{"formula": "Nb3Ir", "sg": "Pm-3n", "case": "Zr substituting for Nb, 1 in 24", "xc": "PBEsol", "density of states within about 0.4 eV of the Fermi level [states/eV per atom]": 0.748}
{"formula": "NbRu2Al", "sg": "Fm-3m, cubic", "case": "Zn at the Al position, sublattice concentration 1/8", "xc": "r2SCAN", "substitution energy [eV]": 1.54}
{"formula": "ruthenium(IV) oxide", "sg": "P42/mnm, tetragonal", "case": "(001)-oriented surface, d_slab = 9.3 Å", "xc": "CHGNet 0.3.0 (machine-learned potential)", "surface energy [J/m²]": 1.15}
{"formula": "CdCl2-type CoCl2", "sg": "R-3m", "case": "sheet, 4 layers", "xc": "rVV10", "mean distance to the nearest neighbour [Å]": 2.455, "height between the outermost atoms [Å]": 19.78, "mean spacing of the layers [Å]": 5.696}
{"formula": "Mg2PCl", "sg": "P-6m2, hexagonal", "xc": "PBEsol", "lattice constant a [Å]": 4.480, "lattice constant c [Å]": 5.162}
{"formula": "cesium tetrabromoaluminate", "sg": "Pnma, orthorhombic", "case": "(001)-oriented surface, d_slab = 5.1 Å", "xc": "PBE", "calculated band gap [eV]": 4.46}
{"formula": "Ti2FeCo2Ga", "sg": "Cmcm", "xc": "PBE", "volume [Å³ per atom]": 13.1}
{"formula": "W2Mo2S5Te3", "sg": "Cm, monoclinic", "case": "freestanding sheet, thickness of 2 layers", "xc": "PBE", "remark": "doubtful", "electron affinity [eV]": 3.06}
{"formula": "gallium(II) sulfide", "case": "neutral Ga vacancy in a sheet, 36 atoms per supercell", "xc": "PBE", "remark": "doubtful", "net spin moment of the cell [μB]": 1}
{"formula": "TiS", "sg": "P63/mmc", "case": "(10-10) surface, 8.5 Å film", "xc": "PBE", "mean distance to the nearest neighbour [Å]": 2.398, "distance between the film's outermost nuclei [Å]": 7.535, "shortest distance between two atoms [Å]": 2.336}
{"formula": "Sc4O3Se2S", "sg": "C2", "case": "(100) surface, 13.2 Å film", "xc": "PBE", "remark": "doubtful: the cells may differ in a second way, such as a distortion that only some of them made, so their differences needn't come from the stated change", "electron affinity [eV]": 3.92}
{"formula": "LiH2OBr", "sg": "Cmcm, orthorhombic", "case": "neutral Li vacancy (2-fold site), 40 atoms per supercell", "xc": "PBEsol", "remark": "doubtful: the moment doesn't fit the electron count, so bands are partly filled on this k-mesh", "net spin moment of the cell [μB]": 0.875, "largest spin moment on one atom [μB]": 0.093}